DFT results

According to rev-vdW-DF2, the RuHOF₃/Ru(0001) adsorption system has a net Bader charge on the adsorbate of -1.61 e, a work function change on adsorption (one adsorbate per 1.02 nm²) of 1.06 eV and a highest harmonic wavenumber of the adsorbate of 1578 cm-1.
According to rev-vdW-DF2, MoCp2Cl adsorbed on Mo(110) (remark: some starts fell apart, so it may be short-lived) has a net Bader charge on the adsorbate of -2.60 e, a work function change on adsorption (one adsorbate per 1.75 nm²) of -0.89 eV and a highest harmonic wavenumber of the adsorbate of 3070 cm-1.